Calculated properties

1. a-In-Ga-O (In:Ga = 2:1) containing an H_i defect, structure 5, 180 atoms per cell, E_F = E_C, μ = ½E(H2): HSE06 (remark: a learned potential made the glass; not checked against measurements) formation energy at the most stable site (charge -1, as a hydroxyl beside two trapped electrons) 0.45 eV
2. germanium, Si-In pair (Si_Ge–In_Ge), at the measured lattice, charge -1, C3v symmetry, local vibrational mode: the 2nd highest of 2, mainly a stretch of In-Si: r2SCAN harmonic wavenumber 378 cm-1, harmonic wavenumber (64-site cell, one k-point) 366 cm-1, harmonic wavenumber (³⁰Si in place of ²⁸Si at the defect's Si) 368 cm-1
3. gaseous MoCl4(OiPr), name: tetrachloro(isopropoxo)molybdenum: G0W0@ωB97X-D3(BJ)//ωB97X-D3(BJ) (remark: not checked against measurements) binding energy of occupied level 19 (counted from the highest, with levels of like energy grouped) 14.7 eV, binding energy of occupied level 20 (counted from the highest, with levels of like energy grouped) 15.0 eV, binding energy of occupied level 21 (counted from the highest, with levels of like energy grouped) 16.3 eV, binding energy of occupied level 22 (counted from the highest, with levels of like energy grouped) 16.8 eV, binding energy of occupied level 23 (counted from the highest, with levels of like energy grouped) 18.0 eV, binding energy of occupied level 24 (counted from the highest, with levels of like energy grouped) 20.7 eV
4. fluorinated rutile SnO2(110) (9.3 F/nm²), ligand transfer F* + AlCl(CH3)2 → Cl* + AlF(CH3)2, which hands Cl to a top Sn atom (originally bonded to 5 O and 1 F), in-plane supercell area: 1.29 nm2: r2SCAN+rVV10 (remark: its electronic state is in doubt; sensitive to the slab's thickness) zero-point correction to the adsorption energy before reaction -0.03 eV
5. monoclinic HfO2 (P21/c), Ti on Hf's site next to interstitial Li, in its lowest form at each charge: HSE06 (remark: the supercell may bias an open shell's anisotropy; not checked against measurements) change in formation energy at a hydrostatic volume change of -1.5% (charge 0) -6 meV, change in formation energy at a hydrostatic volume change of +1.5% (charge 0) 7 meV, change in formation energy at -2% biaxial strain in the (001) plane (charge 0) -12 meV, change in formation energy at +2% biaxial strain in the (001) plane (charge 0) -24 meV, change in formation energy at -1% strain under uniaxial stress along [100] (charge 0) 12 meV, change in formation energy at +1% strain under uniaxial stress along [100] (charge 0) -14 meV
6. TiO2(001) (anatase, hydroxylated, terminal OH at 4.7 nm⁻²), O atom (in C2H7O3Ti; bonded to H and Ti; accepting an H bond from O, donating an H bond to O) of the adsorbed product of the step O-Ti(OMe)3* + H2O → O-Ti(OH)(OMe)2* + MeOH (earlier: Ti(OMe)4 monomer binds at O-H and loses OMe as MeOH), at a coverage of 0.78/nm²: r2SCAN ΔSCF on r2SCAN+rVV10 geometries (remark: not checked against measurements; the real surface's full reconstruction is left out; the product may have lower forms) core-level O 1s binding-energy shift (relative to O bonded to 2 H in gaseous H2O) -3.18 eV, initial-state part of the O 1s shift (relative to O bonded to 2 H in gaseous H2O) 0.43 eV, final-state (screening) part of the O 1s shift (relative to O bonded to 2 H in gaseous H2O) -3.61 eV
7. rearranged form of amorphous InGaZnO4 with OH, after adsorbing 5.2 HCl per nm², reaction HCl(g) → HCl(surface, split or whole), 1.16 nm² cell: RPBE//r2SCAN+rVV10 (remark: not checked against measurements; a rebuilt layer, which a real surface needn't reach; one patch of a glass that a learned potential made) mean reaction energy (from zero up to this coverage) -0.95 eV, mean reaction energy (from 3.4 per nm² up to this coverage) -1.01 eV
8. boron nitride (F-43m, cubic), Mg-Mg pair (Mg_B–Mg_B), most stable geometry for each charge state: r2SCAN (remark: the pair may not be bound; not checked against measurements) transition level above valence band (-1/-2) 1.45 eV, pressure coefficient of the transition level's height above the valence band (-1/-2) 4 meV/GPa, pressure coefficient of the transition level's depth below the conduction band (-1/-2) -1 meV/GPa
9. reaction Cu(Me-amd)* → Cu* + Me-amd* on Al-terminated θ-CuAl2(001) precovered with 2.2 Me-amd per nm², 1.83 nm² cell, Me-amd: N,N'-dimethylacetamidinate: r2SCAN+rVV10//rev-vdW-DF2 (remark: the same calculation in rev-vdW-DF2 missed its lab check on clean surfaces' barriers; the layer has a lower arrangement that the search missed; the saddle has no imaginary mode on a rigid slab; the surface itself rearranges; the clean surface was searched harder than the layer; the clean surface's cell may differ in width) energy of the transition state less that on the clean surface, both relative to the gas -0.24 eV
10. beta-trisilicon tetranitride, Si-Mg pair (Si_N–Mg_Si), N sublattice position coordinated by 3 Si atoms, mean separation 1.73 Å, total spin magnetization 0 μB (charge state +1), 1 μB (charge state 0): DD-r2SCAN (remark: from an extrapolated curve; such barriers missed their lab check, and real ones can be far lower) classical capture barrier from the configuration-coordinate curves (electron capture at charge +1) 1.94 eV
11. the reaction (CH3)2NNH2* → CH3N(CH2)NH2* + H* on Mo(110) precovered with 5.3 I per nm², 1.12 nm² cell: harmonic transition-state theory on optB88-vdW//rev-vdW-DF2 (remark: the same calculation in rev-vdW-DF2 missed its lab check on clean surfaces' barriers; the barrier may be too high, as the path starts above the reactants' lowest state; any barrier to entering the layer is left out; may be too fast, as any rise to the separated fragments isn't counted) log10 of the reaction probability per collision from the gas (300 °C, if the layer doesn't block it) -4.6
12. α-cristobalite SiO2(101) surface with 4.9 single silanol groups per nm², band of the Si-O stretch of OH bonded to Si (mixed with the motion of the slab's own bonds; the lower in wavenumber of 2 such; one mode per cell) at the reacting site before the step O-HfI3* + H2O → O-HfI2(OH)* + HI (earlier: HfI4 binds at O-H and loses I as HI), slab model with a cell area of 1.6 nm²: PBEsol (remark: not checked against measurements; rough, from few k-points) infrared intensity (per cell, summed over both in-plane directions) 6.9 km/mol
13. ordered Hf0.5Zr0.5O2 (Pc, monoclinic), W-Si pair (W_Hf–Si_Hf), polar orthorhombic phase, Hf and Zr in alternate (001) planes, charge +1, spin 1/2, about C1 symmetry, nucleus: W with 7 O at 1.87 to 2.36 Å, part of the defect and with the most spin: DD-PBE0 on HSE06 geometries (remark: transition-metal guests' couplings missed their lab check; much of the isotropic part may be the PAW potential's error; the PAW potential made test molecules' isotropic parts too large; the orbital term is left out, and may be large; the isotropic part lacks core polarization) isotropic ¹⁸³W hyperfine coupling a -198 MHz
14. pristine NiSi(010) in the Pnma setting with b as the smallest lattice parameter, C atom (bonded to 3 H and N; one of 4 alike) of intact adsorbed W(NtBu)2(NMe2)2, at a coverage of 0.44/nm²: r2SCAN+rVV10 (remark: the thin slab distorts; the surface is metastable, as it has a lower form; partly dissociated, with a bond stretched by over 18%) shortest bond length C-H 1.09 Å, longest bond length C-H 1.10 Å, bond length C-N 1.46 Å, height above the adsorbate-free surface's top heavy atom 2.4 Å
15. clean Ir(111) surface, band of the C-H stretch of CH bonded to two C and Ir (the lower in wavenumber of 2 such; one mode per cell) at the reacting site after the step RuCp2 → Ru(C5H5)* + C5H5*, slab model with a cell area of 1.0 nm²: rev-vdW-DF2 (remark: such values missed their lab check in r2SCAN+rVV10; the product may have lower forms) harmonic wavenumber 3014 cm-1
16. W(110), with half a layer of O in threefold hollows (2×1), band of the rock of CH3 bonded to Si (the highest in wavenumber of 3 such; 3 modes per cell) at the reacting site after the step SiMe3(NMe2) → SiMe3* + NMe2*, 1.1 nm² cell: PBEsol (remark: not checked against measurements; the product may have lower forms) infrared intensity (per cell, field normal to the surface) 55 km/mol